DFT results

crystal	case	theory	remark	bond dissociation energy at 0 K [eV]
gas-phase dissociation Hacac → CH3C(CH)OH + CH3CO	parent molecule: acetylacetone (enol)	B2GP-PLYP-D3(BJ)//ωB97X-D3(BJ)	not checked against measurements	4.69
gas-phase dissociation Hthd → (CH3)3CCCHC(O)C(CH3)3 + OH	parent molecule: 2,2,6,6-tetramethyl-3,5-heptanedione (enol)	PBE0-D3(BJ)//ωB97X-D3(BJ)	not checked against measurements	5.10
cleavage of the POBr–O bond in gas-phase PO2Br	-	CCSD(T)//ωB97X-D3(BJ)	not checked against measurements	4.87
the gas-phase dissociation SnH2(OMe2) → SnH2 + Me2O	-	r2SCAN-D4//ωB97X-D3(BJ)	not checked against measurements	0.69
bond scission in a free Nb(NH2)4 molecule to form Nb(NH2)3 and NH2	-	CCSD(T)//ωB97X-D3(BJ)	not checked against measurements	3.98
bond scission in a free RhH(CO)2 molecule to form RhH(CO) and CO	-	CCSD(T)//ωB97X-D3(BJ)	not checked against measurements	1.58
cleavage of the SiF2(OSiH3)–F bond in gas-phase SiF3(OSiH3)	-	ωB97M-V//ωB97X-D3(BJ)	not checked against measurements	7.06
cleavage of the Sn(OH)2–Cl bond in gas-phase SnCl(OH)2	-	r2SCAN-D4//ωB97X-D3(BJ)	not checked against measurements	2.02
cleavage of the PO(OH)–O bond in gas-phase PO2(OH)	-	CCSD(T)//ωB97X-D3(BJ)	not checked against measurements	4.92
gas-phase dissociation styrene → Ph + C2H3	-	B2GP-PLYP-D3(BJ)//ωB97X-D3(BJ)	not checked against measurements	4.96
gas-phase dissociation TaCl4(OMe) → TaCl4 + OCH3	-	B2GP-PLYP-D3(BJ)//ωB97X-D3(BJ)	not checked against measurements	4.25
the gas-phase dissociation Me2C=CH2 → CH3C(CH)CH3 + H	parent molecule: isobutene	CCSD(T)//ωB97X-D3(BJ)	not checked against measurements	4.77
the gas-phase dissociation PH(tBu) → P(tBu) + H	-	r2SCAN-D4//ωB97X-D3(BJ)	not checked against measurements	3.19
gas-phase dissociation InMe2(SiCl3) → InMe(SiCl3) + CH3	-	r2SCAN-D4//ωB97X-D3(BJ)	not checked against measurements	2.39
the gas-phase dissociation TaOF2 → TaF2 + O	-	PBE0-D3(BJ)//ωB97X-D3(BJ)	not checked against measurements; a ground state's spin is unsure	7.80
cleavage of the RuS–S bond in gas-phase RuS2	-	CCSD(T)//ωB97X-D3(BJ)	not checked against measurements; some of this molecule's thresholds have a large triples correction; a ground state's spin is unsure	3.85